Crystal & System & Method & Remark & Result \\
\hline
the reaction cyclo[CH2CH2CH2CH2CH2CH2CHCH]* → cyclo[CH2CH2CH2CHCH2CH2CHCH]* + H* on Si-terminated PtSi(011) (axes b < a < c) & - & r²SCAN+rVV10//rev-vdW-DF2 & not checked against measurements & energy change of the surface reaction, each species adsorbed on its own -0.40 eV \\
CH$_{3}$OH* → CH$_{3}$O* + H* on the Si-terminated tetragonal WSi$_{2}$(112) surface & - & optB88-vdW//rev-vdW-DF2 & not checked against measurements & energy change of the surface reaction, each species adsorbed on its own -1.51 eV \\
elementary step cyclo[C(C(CH$_{2}$)(CH$_{3}$))CHCHC(CH$_{3}$)CHCH]* -> cyclo[C(C(CH)(CH$_{3}$))CHCHC(CH$_{3}$)CHCH]* + H* on the Ru(10-11) surface & - & RPBE//rev-vdW-DF2 & not checked against measurements & energy change of the surface reaction, each species adsorbed on its own -0.19 eV \\
the reaction TiF* → Ti* + F* on Si/Ti-terminated Ti5Si3(0001) & - & optB88-vdW//rev-vdW-DF2 & this method puts whole depositions too far uphill; the program warned about an electronic state & energy change of the surface reaction, each species adsorbed on its own -0.29 eV \\
reaction C2* → 2 C* on Si-terminated TiSi(210) (axes b < c < a) & - & rev-vdW-DF2 & not checked against measurements; the surface itself rearranges & energy change of the surface reaction, each species adsorbed on its own 0.84 eV \\
step from cyclo[C(CHCH)CHCHCHCH]* and O* (initial state) to cyclo[C(CHC)CHCHCHCH]* and OH* (final state) on the Ni(111) facet & - & RPBE//rev-vdW-DF2 & not checked against measurements & energy change of the surface reaction, each species adsorbed on its own 0.20 eV \\
conversion of Co(CH$_{3}$NC(CH$_{2}$)NCH$_{3}$) to Co plus CH$_{3}$NC(CH$_{2}$)NCH$_{3}$ (all adsorbed) on a CoSi$_{2}$(111) slab terminated by Si atoms & - & rev-vdW-DF2 & this method puts whole depositions too far uphill & energy change of the surface reaction, each species adsorbed on its own -0.28 eV \\
surface reaction CH$_{2}$CCCH_ads → CH$_{2}$CC_ads + CH_ads over Rh(211) & - & RPBE//rev-vdW-DF2 & not checked against measurements & energy change of the surface reaction, each species adsorbed on its own -0.62 eV \\
Si$_{3}$N$_{4}$ (amorphous) & reaction Si-N + HF → Si-F + H-N of one molecule with one Si-N bond, at one 1.63 Å bond picked for a low transition state, with the attacked Si bonded to 4 N, and the leaving N to 2 Si at an angle of 113° to the bond & r²SCAN+rVV10 & this method missed its lab check on reaction energies; a learned potential made the glass; the molecule splits at another bond first; the attacked bond doesn't fully break & overall reaction energy from the free gas molecule and guest-free glass to the product (negative if downhill) -1.12 eV \\
decomposition of the ZnCl adsorbate to Zn and Cl adatoms on cobalt (0001) & - & r²SCAN+rVV10//rev-vdW-DF2 & this method puts whole depositions too far uphill & energy change of the surface reaction, each species adsorbed on its own -0.31 eV \\
hydroxylated α-Al2O3(0001), with 15.3 bridging OH per nm² & reaction O-H* + Hf(NEtMe)4 → O-Hf(NEtMe)3* + HNEtMe (first ligand exchange), 1.37 nm² cell & rev-vdW-DF2//r²SCAN+rVV10 & not checked against measurements; other bonds change too & reaction energy after desorption of the gaseous product, relative to the separated reactants -1.56 eV \\
the reaction Mo(N(CH3)2)2(NH)* → Mo(N(CH3)2)(NH)* + N(CH3)2* on Mo/N-terminated β-Mo2N(001) & - & optB88-vdW//rev-vdW-DF2 & this method puts whole depositions too far uphill & energy change of the surface reaction, each species adsorbed on its own 0.04 eV \\
decomposition of the NO adsorbate to N and O adatoms on iridium (111) & - & r²SCAN+rVV10//rev-vdW-DF2 & not checked against measurements & energy change of the surface reaction, each species adsorbed on its own -1.25 eV \\
cyclo[CH$_{2}$CH$_{2}$CHCHCH$_{2}$CHCHCH]_ads → cyclo[CH$_{2}$CHCHCH$_{2}$CHCHCHCH]_ads + H_ads at the copper (111) surface & - & rev-vdW-DF2 & not checked against measurements & energy change of the surface reaction, each species adsorbed on its own 0.34 eV \\
reaction Co(tmeda)* → Co* + tmeda* on Co/Si-terminated CoSi(100) & tmeda: tetramethylethylenediamine & RPBE//rev-vdW-DF2 & this method puts whole depositions too far uphill & energy change of the surface reaction, each species adsorbed on its own 0.44 eV \\
splitting of adsorbed CH$_{3}$NCH$_{2}$ into adsorbed CH$_{3}$NCH and one hydrogen adatom on the silicon-terminated (210) face of HfSi (axis lengths b < c < a) & - & RPBE//rev-vdW-DF2 & not checked against measurements & energy change of the surface reaction, each species adsorbed on its own 0.17 eV \\